Computed values

According to r2SCAN+U, AlFeCoO4 in P41 has a J_s of 1.32 T. As measured, AlFeCoO4 (spinel, Fd-3m) has a saturation moment per atom of 0.133 μB (0 K).
At the r²SCAN level, Cu5IrZr6 in Cmmm shows a J_s of 0.11 T and a spin polarization at the Fermi level of -9 %.
According to r²SCAN, Al2AgY6 in Immm has a J_s of 0.038 T and a spin polarization at the Fermi level of 8 %.
At the r²SCAN level, Cu2Fe7Sc3 in R-3m shows a J_s of 0.99 T and a spin polarization at the Fermi level of -49 %.
According to r²SCAN, La2Sc2Ge2H in I4/mmm has a J_s of 0.20 T and a spin polarization at the Fermi level of 45 %.
According to r2SCAN+rVV10, Y5Cu2Te2 in Cmce has a J_s of 0.038 T and a spin polarization at the Fermi level of -22 %.
According to r²SCAN, AlWRu2 in Fm-3m has a J_s of 0.11 T and a spin polarization at the Fermi level of 70 %.
According to r2SCAN+U+rVV10, Fr2MnCl5 in I4mm has a J_s of 0.17 T.
At the r2SCAN+rVV10 level, Pa2LiRb2Se6 in C2/m shows a J_s of 0.033 T.
At the r²SCAN level, CrPSe in P213 shows a J_s of 0.65 T.
At the r2SCAN+U+rVV10 level, CrK4Br6 in C2/c shows a J_s of 0.13 T.
According to r2SCAN+U, Na2TiF5 in P21/c has a J_s of 0.11 T.